Relaxed structures from a DFT study of these cases:
- interstitial O in RuSi (Pm-3m)
- interstitial O next to a vacancy of Si in RuSi (Pm-3m)
- off-center O on Ru's site in RuSi (Pm-3m)

They can include metastable forms and reference structures, such as a clean host or a free molecule. Learned potentials proposed many of the starting structures, and made any amorphous part.

A periodic cell (ORu108Si108), relaxed in r2SCAN:
217
Lattice="8.7415 8.7415 8.7415 -8.7415 8.7415 -8.7415 -8.7415 -8.7415 8.7415" pbc="T T T"
Ru -11.653 5.827 -5.825
Ru -5.83 5.827 -5.825
Ru -5.853 8.741 -5.823
Ru -8.741 8.54 -5.564
Si -4.373 7.28 -4.367
Si -4.389 10.194 -4.37
Si -10.211 7.227 -4.309
Si -7.272 7.227 -4.309
Ru -11.656 2.911 -2.911
Ru -8.741 2.902 -2.904
Ru -5.827 2.911 -2.911
Ru -11.657 5.819 -2.906
Ru -8.741 5.8 -2.886
Ru -5.826 5.819 -2.906
Ru -5.826 8.738 -2.91
Ru -2.915 11.652 -2.916
Ru -8.741 8.724 -2.796
Si -10.202 1.454 -1.454
Si -7.281 1.454 -1.454
Si -4.371 4.375 -1.461
Si -4.371 7.29 -1.454
Si -4.375 10.199 -1.457
Si -4.372 13.108 -1.454
Si -10.202 4.358 -1.446
Si -7.281 4.358 -1.446
Si -10.197 7.28 -1.434
Si -7.286 7.28 -1.434
Ru -11.664 -0.001 0.002
Ru -8.741 0 0.004
Ru -5.819 -0.001 0.002
Ru -11.661 2.91 0.002
Ru -8.741 2.905 0.005
Ru -5.822 2.91 0.002
Ru -2.905 2.927 -0.007
Ru -11.654 5.825 0.002
Ru -8.741 5.814 0.009
Ru -5.829 5.825 0.002
Ru -2.915 5.835 -0.001
Ru -8.741 8.737 0.035
Ru -5.824 8.741 0.004
Ru -2.916 8.747 -0.001
Ru -2.917 11.654 0
Ru -2.912 14.569 -0.002
Si -13.137 -1.455 1.457
Si -10.202 -1.458 1.457
Si -7.281 -1.458 1.457
Si -4.346 -1.455 1.457
O 0 1.188 1.457
Si -13.101 1.449 1.457
Si -4.382 1.449 1.457
Si -15.801 1.504 1.457
Si -10.2 1.454 1.457
Si -7.283 1.454 1.457
Si -1.682 1.504 1.457
Si -10.201 4.365 1.457
Si -7.282 4.365 1.457
Si -4.36 4.376 1.457
Si -1.414 4.398 1.457
Si 1.414 4.398 1.457
Si -10.196 7.283 1.457
Si -7.287 7.283 1.457
Si -4.368 7.287 1.457
Si -1.45 7.306 1.457
Si 1.45 7.306 1.457
Si -4.371 10.2 1.457
Si -1.454 10.201 1.457
Si 1.454 10.201 1.457
Si -4.367 13.112 1.457
Si -1.444 13.102 1.457
Si 1.444 13.102 1.457
Si -1.383 16.015 1.457
Si 1.383 16.015 1.457
Ru -11.656 -2.912 2.912
Ru -8.741 -2.907 2.908
Ru -5.827 -2.912 2.912
Ru -11.664 -0.001 2.912
Ru -8.741 0 2.91
Ru -5.819 -0.001 2.912
Ru -2.889 0 2.919
Ru -11.661 2.91 2.912
Ru -8.741 2.905 2.909
Ru -5.822 2.91 2.912
Ru -2.905 2.927 2.921
Ru 2.905 2.927 2.921
Ru -11.654 5.825 2.912
Ru -8.741 5.814 2.905
Ru -5.829 5.825 2.912
Ru -2.915 5.835 2.915
Ru 2.915 5.835 2.915
Ru 0 5.927 2.922
Ru -8.741 8.737 2.878
Ru -5.824 8.741 2.91
Ru -2.916 8.747 2.914
Ru 2.916 8.747 2.914
Ru 0 8.773 2.919
Ru 0 11.628 2.92
Ru -2.917 11.654 2.914
Ru 0 14.477 2.932
Ru 0 3.124 3.05
Si -10.197 7.28 4.348
Si -7.286 7.28 4.348
Si -10.201 -1.452 4.364
Si -7.282 -1.452 4.364
Si -4.369 -1.462 4.374
Si -10.202 1.454 4.368
Si -7.281 1.454 4.368
Si -4.352 1.452 4.371
Si -1.392 1.459 4.379
Si 1.392 1.459 4.379
Si -10.202 4.358 4.359
Si -7.281 4.358 4.359
Si -4.371 4.375 4.375
Si -1.457 4.411 4.405
Si 1.457 4.411 4.405
Si 4.371 4.375 4.375
Si -4.371 7.29 4.368
Si -1.457 7.302 4.374
Si 1.457 7.302 4.374
Si -4.375 10.199 4.371
Si -1.456 10.198 4.372
Si 1.456 10.198 4.372
Si -4.372 13.108 4.368
Si -1.456 13.093 4.376
Si 1.456 13.093 4.376
Ru -8.741 8.724 5.71
Ru -11.656 -2.91 5.824
Ru -8.741 -2.896 5.81
Ru -5.827 -2.91 5.824
Ru -11.654 0.001 5.825
Ru -8.741 0.003 5.818
Ru -5.829 0.001 5.825
Ru -2.915 -0.004 5.832
Ru -8.741 2.902 5.817
Ru -5.827 2.911 5.825
Ru -2.91 2.913 5.828
Ru 2.91 2.913 5.828
Ru -11.657 5.819 5.819
Ru -8.741 5.8 5.8
Ru -5.826 5.819 5.819
Ru -2.915 5.831 5.831
Ru 0 5.845 5.845
Ru 2.915 5.831 5.831
Ru -5.826 8.738 5.823
Ru -2.912 8.742 5.83
Ru 0 8.745 5.838
Ru 2.912 8.742 5.83
Ru 0 2.925 5.894
Si -10.211 7.227 7.223
Si -7.272 7.227 7.223
Si -4.371 -4.367 7.28
Si -10.198 -4.331 7.25
Si -7.285 -4.331 7.25
Si -4.37 -1.452 7.288
Si -10.198 -1.439 7.282
Si -7.285 -1.439 7.282
Si -10.197 1.457 7.283
Si -7.285 1.457 7.283
Si -4.367 1.458 7.285
Si -1.446 1.455 7.299
Si 1.446 1.455 7.299
Si -10.197 4.351 7.279
Si -7.286 4.351 7.279
Si -4.37 4.366 7.288
Si -1.457 4.374 7.298
Si 1.457 4.374 7.298
Si -4.373 7.28 7.281
Si -1.46 7.289 7.291
Si 1.46 7.289 7.291
Si 4.373 7.28 7.281
Si -4.389 10.194 7.284
Si 4.389 10.194 7.284
Ru -8.741 8.54 8.478
Ru -8.741 -5.618 8.606
Ru -5.836 -5.815 8.734
Ru -5.827 -2.906 8.74
Ru -8.741 -2.814 8.733
Ru -8.741 0.031 8.736
Ru -5.826 0.006 8.741
Ru -2.917 -0.001 8.745
Ru -8.741 2.887 8.736
Ru -5.824 2.913 8.741
Ru -2.914 2.914 8.744
Ru 2.914 2.914 8.744
Ru -8.741 5.735 8.723
Ru -5.83 5.827 8.739
Ru -2.914 5.829 8.743
Ru 0 5.834 8.747
Ru 2.914 5.829 8.743
Ru -5.853 8.741 8.736
Ru 5.853 8.741 8.736
Ru 0 2.919 8.762
Si -4.381 -4.366 10.198
Si -4.374 -1.455 10.198
Si -4.371 1.459 10.198
Si -1.453 1.456 10.198
Si 1.453 1.456 10.198
Si -4.374 4.371 10.198
Si -1.457 4.372 10.198
Si 1.457 4.372 10.198
Ru 0 2.919 11.635
Ru -2.917 -0.001 11.652
Ru -5.824 2.913 11.656
Ru -2.914 2.914 11.653
Ru 2.914 2.914 11.653
Si -4.37 -1.452 13.109
Si -4.367 1.458 13.112
Si -1.446 1.455 13.098
Si 1.446 1.455 13.098
Si -4.37 4.366 13.109
Si -1.457 4.374 13.099
Si 1.457 4.374 13.099
Ru 0 2.925 14.503
Ru -2.915 -0.004 14.565
Ru -2.91 2.913 14.568
Ru 2.91 2.913 14.568
Si -1.392 1.459 16.017
Si 1.392 1.459 16.017

A periodic cell (ORu108Si107), relaxed in r2SCAN:
216
Lattice="8.7415 8.7415 8.7415 -8.7415 8.7415 -8.7415 -8.7415 -8.7415 8.7415" pbc="T T T"
O -7.285 8.609 -7.285
Ru -8.755 5.84 -5.814
Ru -5.814 5.84 -5.814
Ru -5.793 11.686 -5.793
Ru -5.693 8.77 -5.693
Si -10.213 4.364 -4.356
Si -7.285 4.38 -4.364
Si -4.356 4.364 -4.356
Si -7.285 7.32 -4.354
Si -4.351 7.308 -4.351
Si -4.353 10.196 -4.353
Ru -8.743 5.827 -2.912
Ru -5.826 5.827 -2.912
Ru -2.909 5.827 -2.909
Ru -5.82 8.74 -2.856
Ru -2.9 8.742 -2.9
Ru -5.83 11.651 -2.894
Ru -2.914 11.654 -2.914
Si -10.191 1.456 -1.457
Si -4.378 1.456 -1.457
Si -10.201 4.37 -1.452
Si -7.285 4.373 -1.455
Si -4.368 4.37 -1.452
Si -7.285 7.295 -1.453
Si -4.369 7.285 -1.451
Si -7.285 10.19 -1.457
Si -1.455 10.198 -1.455
Si -1.472 13.106 -1.472
Si -1.434 4.35 -1.434
Si -1.448 7.276 -1.448
Si -4.371 10.198 -1.45
Ru -14.534 2.944 -0.035
Ru -11.636 2.91 0.002
Ru -8.734 2.914 -0.001
Ru -5.835 2.914 -0.001
Ru -2.934 2.91 0.002
Ru -0.035 2.944 -0.035
Ru -8.741 5.826 0.002
Ru -5.828 5.826 0.002
Ru -2.912 5.826 0.003
Ru 0.005 5.846 0.005
Ru -5.825 8.74 0.018
Ru -2.909 8.741 0.005
Ru 0.002 8.756 0.002
Ru -2.913 11.653 0.001
Ru -0.001 11.666 -0.001
Ru -0.013 14.581 -0.013
Si -7.285 -1.458 1.457
Si -13.095 -1.422 1.457
Si -10.194 -1.446 1.457
Si -4.375 -1.446 1.457
Si -1.474 -1.422 1.457
Si -10.198 1.448 1.457
Si -4.371 1.448 1.457
Si -13.17 1.484 1.457
Si -7.285 1.456 1.457
Si -1.399 1.484 1.457
Si 1.457 4.262 1.457
Si -10.199 4.366 1.457
Si -7.285 4.369 1.457
Si -4.37 4.366 1.457
Si -1.444 4.358 1.457
Si -7.285 7.283 1.457
Si -4.368 7.283 1.457
Si -1.452 7.282 1.457
Si 1.457 7.276 1.457
Si -4.372 10.194 1.457
Si -1.458 10.2 1.457
Si 1.457 10.197 1.457
Si -1.463 13.122 1.457
Si 1.457 13.068 1.457
Si 1.457 15.714 1.457
Ru -11.654 -2.915 2.916
Ru -2.915 -2.915 2.916
Ru -11.598 -0.001 2.922
Ru -8.724 -0.002 2.916
Ru -5.845 -0.002 2.916
Ru -2.971 -0.001 2.922
Ru -11.636 2.91 2.912
Ru -8.734 2.914 2.914
Ru -5.835 2.914 2.914
Ru -2.934 2.91 2.912
Ru -0.035 2.944 2.948
Ru -8.741 5.826 2.912
Ru -5.828 5.826 2.912
Ru -2.912 5.826 2.911
Ru 0.005 5.846 2.909
Ru 2.909 5.846 2.909
Ru -5.825 8.74 2.896
Ru -2.909 8.741 2.909
Ru 0.002 8.756 2.912
Ru 2.912 8.756 2.912
Ru -2.913 11.653 2.912
Ru -0.001 11.666 2.915
Ru 2.915 11.666 2.915
Ru -0.135 0.028 3.049
Si 1.457 1.484 4.313
Si -1.434 4.35 4.348
Si 4.348 4.35 4.348
Si -10.194 -4.372 4.373
Si -4.376 -4.372 4.373
Si -10.192 -1.457 4.373
Si -7.285 -1.459 4.373
Si -4.377 -1.457 4.373
Si -1.476 -1.434 4.39
Si -10.191 1.456 4.371
Si -7.285 1.453 4.369
Si -4.378 1.456 4.371
Si -1.475 1.454 4.388
Si -10.201 4.37 4.366
Si -7.285 4.373 4.369
Si -4.368 4.37 4.366
Si 1.457 4.358 4.358
Si -7.285 7.295 4.366
Si -4.369 7.285 4.364
Si -1.448 7.276 4.362
Si 1.457 7.282 4.366
Si 4.362 7.276 4.362
Si -7.285 10.19 4.371
Si -4.371 10.198 4.364
Si -1.455 10.198 4.369
Si 1.457 10.2 4.371
Si 4.369 10.198 4.369
Ru -8.739 -2.915 5.829
Ru -5.83 -2.915 5.829
Ru -2.918 -2.915 5.832
Ru -8.736 0 5.833
Ru -5.833 0 5.833
Ru -2.928 0 5.842
Ru -8.74 2.912 5.828
Ru -5.829 2.912 5.828
Ru -2.914 2.912 5.828
Ru 0.002 2.91 5.847
Ru -8.743 5.827 5.826
Ru -5.826 5.827 5.826
Ru -2.909 5.827 5.823
Ru 0.003 5.826 5.826
Ru 2.911 5.826 5.826
Ru 5.823 5.827 5.823
Ru -5.82 8.74 5.77
Ru -2.9 8.742 5.814
Ru 0.005 8.741 5.823
Ru 2.909 8.741 5.823
Ru 5.814 8.742 5.814
Ru -5.83 11.651 5.808
Ru -2.914 11.654 5.828
Ru 0.001 11.653 5.827
Ru 2.912 11.653 5.827
Ru 5.828 11.654 5.828
Ru -0.008 -0.001 5.885
Si -7.285 -7.258 7.342
Si -7.285 -4.383 7.298
Si -4.393 -4.392 7.307
Si -7.285 -1.46 7.29
Si -4.38 -1.466 7.293
Si -1.459 -1.457 7.291
Si -7.285 1.458 7.284
Si -4.373 1.456 7.286
Si -1.457 1.456 7.292
Si -7.285 4.38 7.278
Si -4.356 4.364 7.27
Si -1.452 4.37 7.282
Si 1.457 4.366 7.284
Si 4.366 4.37 7.282
Si -7.285 7.32 7.268
Si -4.351 7.308 7.265
Si -1.451 7.285 7.282
Si 1.457 7.283 7.282
Si 4.364 7.285 7.282
Si 7.265 7.308 7.265
Si -4.353 10.196 7.267
Si 1.457 10.194 7.286
Si 7.267 10.196 7.267
Ru -5.693 8.77 8.606
Ru 8.606 8.77 8.606
Ru -5.833 -2.896 8.747
Ru -2.915 -2.915 8.744
Ru -5.83 0.014 8.743
Ru -2.919 0 8.747
Ru -5.826 2.924 8.74
Ru -2.914 2.912 8.743
Ru -0.001 2.914 8.749
Ru 2.915 2.914 8.749
Ru -5.814 5.84 8.728
Ru -2.912 5.827 8.74
Ru 0.002 5.826 8.742
Ru 2.912 5.826 8.742
Ru 5.826 5.827 8.74
Ru -2.856 8.74 8.734
Ru 0.018 8.74 8.739
Ru 2.896 8.74 8.739
Ru 5.77 8.74 8.734
Ru -0.002 -0.002 8.759
Si -4.384 -4.383 10.198
Si -4.376 -1.46 10.198
Si -1.46 -1.459 10.198
Si -4.37 1.458 10.198
Si -1.455 1.453 10.198
Si 1.457 1.456 10.198
Si -4.364 4.38 10.198
Si -1.455 4.373 10.198
Si 1.457 4.369 10.198
Si 4.369 4.373 10.198
Ru -0.002 -0.002 11.638
Ru -0.001 2.914 11.648
Ru 2.915 2.914 11.648
Ru -2.915 -2.915 11.653
Ru -2.919 0 11.65
Ru -2.914 2.912 11.654
Ru 0.002 5.826 11.655
Ru 2.912 5.826 11.655
Si -1.459 -1.457 13.106
Si -1.457 1.456 13.105
Si 1.457 4.366 13.113
Ru -0.008 -0.001 14.512
Ru 0.002 2.91 14.549

A periodic cell (ORu107Si108), relaxed in r2SCAN:
216
Lattice="8.7415 8.7415 8.7415 -8.7415 8.7415 -8.7415 -8.7415 -8.7415 8.7415" pbc="T T T"
Si -10.134 7.329 -7.326
Si -7.349 7.329 -7.326
Si -7.32 10.069 -7.307
Ru -11.65 5.831 -5.826
Ru -5.832 5.831 -5.826
Ru -5.826 8.735 -5.82
Ru -5.829 11.647 -5.827
Ru -8.741 8.672 -5.682
Si -4.372 7.286 -4.371
Si -4.379 10.193 -4.376
Si -4.37 13.11 -4.369
Si -10.209 7.264 -4.345
Si -7.274 7.264 -4.345
Ru -11.654 2.912 -2.913
Ru -5.829 2.912 -2.913
Ru -11.656 5.824 -2.906
Ru -8.741 5.815 -2.894
Ru -5.827 5.824 -2.906
Ru -5.823 8.738 -2.905
Ru -5.828 11.652 -2.91
Ru -2.913 11.657 -2.913
Ru -8.741 8.735 -2.831
Si -13.109 1.455 -1.454
Si -4.374 1.455 -1.454
Si -10.2 4.365 -1.451
Si -7.283 4.365 -1.451
Si -4.362 4.363 -1.452
Si -4.37 7.285 -1.456
Si -4.37 10.2 -1.457
Si -1.462 13.131 -1.459
Si -10.198 7.281 -1.44
Si -7.285 7.281 -1.44
Si -7.285 10.194 -1.447
Ru -11.66 2.911 0.001
Ru -8.741 2.912 0.001
Ru -5.823 2.911 0.001
Ru -2.89 2.904 0.002
Ru -11.655 5.824 0.005
Ru -8.741 5.822 0.016
Ru -5.828 5.824 0.005
Ru -2.917 5.828 -0.003
Ru -8.741 8.738 0.042
Ru -5.826 8.739 0.006
Ru -2.915 8.743 -0.003
Ru -5.827 11.653 0.001
Ru -2.914 11.655 0.001
Ru 0 11.678 -0.001
Ru 0 14.59 0.017
O 0 1.03 0.442
Si -1.421 1.327 1.434
Si -1.452 7.289 1.45
Si -13.117 1.458 1.455
Si -10.199 1.456 1.456
Si -7.284 1.456 1.456
Si -4.365 1.458 1.455
Si -10.2 4.369 1.463
Si -7.283 4.369 1.463
Si -4.358 4.359 1.454
Si -1.456 4.365 1.454
Si 1.456 4.365 1.454
Si -7.283 7.283 1.467
Si -4.369 7.283 1.458
Si -7.284 10.197 1.462
Si -4.37 10.2 1.457
Si -1.454 10.204 1.453
Si 1.454 10.204 1.453
Si -1.459 13.118 1.464
Si 1.459 13.118 1.464
Ru -11.655 -2.911 2.91
Ru -5.828 -2.911 2.91
Ru -11.655 0.001 2.912
Ru -8.741 0.003 2.91
Ru -5.828 0.001 2.912
Ru -2.916 -0.006 2.922
Ru -11.654 2.914 2.915
Ru -8.741 2.916 2.915
Ru -5.829 2.914 2.915
Ru -2.912 2.906 2.914
Ru 0 2.909 2.904
Ru -8.741 5.829 2.926
Ru -5.827 5.827 2.915
Ru -2.911 5.825 2.91
Ru 0 5.826 2.908
Ru 2.911 5.825 2.91
Ru -5.825 8.741 2.914
Ru -2.912 8.74 2.909
Ru 0 8.736 2.911
Ru 0 11.64 2.915
Ru -2.913 11.653 2.914
Ru 2.913 11.653 2.914
Ru 0 14.54 2.936
Si -4.369 -1.456 4.37
Si -10.201 -1.45 4.364
Si -7.282 -1.45 4.364
Si -10.2 1.464 4.369
Si -7.283 1.464 4.369
Si -4.363 1.452 4.366
Si -1.447 1.452 4.377
Si 1.447 1.452 4.377
Si -10.195 4.384 4.383
Si -7.288 4.384 4.383
Si -4.371 4.369 4.372
Si -1.454 4.355 4.358
Si 1.454 4.355 4.358
Si -7.28 7.282 4.385
Si -4.366 7.277 4.367
Si -1.455 7.279 4.365
Si 1.455 7.279 4.365
Si 4.366 7.277 4.367
Si -4.371 10.193 4.371
Si -1.457 10.195 4.369
Si 1.457 10.195 4.369
Si 4.371 10.193 4.371
Si -4.361 13.12 4.361
Si -1.453 13.109 4.371
Si 1.453 13.109 4.371
Si 4.361 13.12 4.361
Ru -11.661 -5.821 5.82
Ru -5.822 -5.821 5.82
Ru -11.656 -2.91 5.824
Ru -8.741 -2.897 5.81
Ru -5.827 -2.91 5.824
Ru -11.653 0.004 5.825
Ru -8.741 0.013 5.821
Ru -5.83 0.004 5.825
Ru -2.918 -0.004 5.836
Ru -8.741 2.926 5.827
Ru -5.828 2.916 5.829
Ru -2.914 2.91 5.831
Ru 0 2.909 5.832
Ru -8.741 5.845 5.842
Ru -5.827 5.834 5.832
Ru -2.909 5.823 5.824
Ru 0 5.822 5.822
Ru 2.909 5.823 5.824
Ru 5.827 5.834 5.832
Ru -5.814 8.74 5.817
Ru -2.909 8.738 5.821
Ru 0 8.736 5.824
Ru 2.909 8.738 5.821
Ru 5.814 8.74 5.817
Ru 0 11.647 5.83
Si -7.239 10.181 7.226
Si -4.38 -4.379 7.29
Si -10.194 -4.348 7.272
Si -7.289 -4.348 7.272
Si -4.371 -1.457 7.286
Si -10.198 -1.443 7.28
Si -7.285 -1.443 7.28
Si -10.197 1.469 7.283
Si -7.286 1.469 7.283
Si -4.372 1.459 7.285
Si -1.457 1.453 7.294
Si -7.279 4.389 7.282
Si -4.377 4.376 7.286
Si -1.457 4.367 7.282
Si 1.457 4.367 7.282
Si 4.377 4.376 7.286
Si -4.371 7.273 7.276
Si -1.455 7.281 7.28
Si 1.455 7.281 7.28
Si 4.371 7.273 7.276
Si -1.456 10.194 7.282
Si 1.456 10.194 7.282
Si -7.382 7.399 7.397
Si 7.382 7.399 7.397
Ru -5.851 -5.838 8.743
Ru -8.741 -5.653 8.689
Ru -5.824 -2.913 8.739
Ru -8.741 -2.839 8.724
Ru -8.741 0.039 8.738
Ru -5.827 0.001 8.738
Ru -2.915 -0.003 8.747
Ru -5.827 2.914 8.742
Ru -2.914 2.912 8.743
Ru 0 2.913 8.74
Ru -5.826 5.827 8.745
Ru -2.911 5.824 8.739
Ru 0 5.825 8.735
Ru 2.911 5.824 8.739
Ru 5.826 5.827 8.745
Ru -5.795 8.724 8.735
Ru -2.894 8.739 8.736
Ru 0 8.74 8.738
Ru 2.894 8.739 8.736
Ru 5.795 8.724 8.735
Si -4.384 -4.383 10.195
Si -7.289 -1.452 10.191
Si -4.372 -1.459 10.199
Si -1.458 -1.459 10.209
Si -4.372 1.458 10.199
Si -1.458 1.456 10.203
Si -4.379 4.379 10.191
Si -1.458 4.371 10.195
Si 1.458 4.371 10.195
Si 4.379 4.379 10.191
Si -4.374 7.283 10.198
Si -1.456 7.285 10.193
Si 1.456 7.285 10.193
Si 4.374 7.283 10.198
Ru 0 2.916 11.645
Ru 0 5.831 11.645
Ru -2.915 -2.915 11.656
Ru -5.829 -0.002 11.65
Ru -2.916 0 11.656
Ru 0 0 11.675
Ru -2.916 2.917 11.653
Ru 2.916 2.917 11.653
Si -1.461 -1.46 13.127
Si -1.457 1.463 13.106
Si 1.457 1.463 13.106
Si -1.454 4.373 13.108
Si 1.454 4.373 13.108
Ru 0 2.923 14.549
Ru 0 0.013 14.589
Si -1.503 1.44 15.968
